Computed values

We ran r2SCAN+SOC on Y8ZnAl2 (space group C2/m) and found that its density of states within about 0.4 eV of the Fermi energy is 0.962 states/eV per atom.

When a (11$\bar{2}$0)-oriented trigonal ordered AlP$_{0.25}$As$_{0.75}$ surface (space group #156) (d$_{slab}$ = 6.0 Å) is calculated with HSE06, the calculated E$_{g}$ (direct) is 1.823 eV.

When a germanium substitutional on vanadium (Ge$_\text{V}$) in A15 V$_{3}$Au (1 out of 24) is calculated with HSE06, the density of states within about 0.4 eV of the Fermi energy is 0.778 states/eV per atom.

When NiGe2 (space group Fm-3m) is calculated with MACE-MPA-0 (machine-learned potential), the formation energy from the elements is -0.16 eV/atom.

When the (10-10) surface of MgYZn (space group P-62m) (12.9 Å film) is calculated with vdW-DF-cx, the vacuum work function is 2.44 eV.

When a neutral Sc vacancy (site 2 of 5) in Sc5Te2 (space group Cmcm) (28-atom cell) is calculated with r2SCAN, the mean outward displacement of first-shell atoms from the defect site is -0.026 Å and the largest displacement of a host atom is 0.063 Å.

We ran r2SCAN on monoclinic Cs$_{2}$BaCd$_{2}$Se$_{4}$ (space group #12) and found that its calculated widest DOS gap near the Fermi level E$_{F}$ is 1.921 eV and its calculated E$_{gap}$ (HOMO-LUMO) is 1.921 eV.

We ran LDA on a (100)-oriented tetragonal Na$_{2}$MgSnSe$_{4}$ surface (space group #82) (d$_{slab}$ = 10.3 Å) (remark: doubtful: it includes the strain energy of another functional's geometry) and found that its surface formation energy is 0.44 J/m2.

We ran TM on the neutral nickel vacancy (VNi) (site 2 of 3) in tetragonal ZrNi$_{5}$Al$_{4}$ (space group #123) (vs. pure elements, 40 atoms/cell) (remark: doubtful: it includes the strain energy of another functional's geometry) and found that its ΔE$_{f}$ is 1.82 eV.

We ran MS-B86bl on a bromine substitutional on sulfur (BrS) in rhombohedral Cd$_{4}$HgSTe$_{4}$ (space group #160) (1 out of 4) (remark: doubtful: it includes the strain energy of another functional's geometry) and found that its substitution energy E$_{sub}$ is 0.22 eV.

We ran r2SCAN on the neutral gold self-interstitial (Au$_\text{i}$) in trigonal Y$_{3}$Pt$_{2}$Au$_{3}$ (space group #157) (24-site supercell) and found that its density of states within about 0.4 eV of the Fermi energy is 0.504 states/eV per atom.

When the (110) surface of TaNbCrFe (space group P4mm) (8.6 Å film) is calculated with PET-OMat-S (machine-learned potential), the surface formation energy is 2.50 J/m2.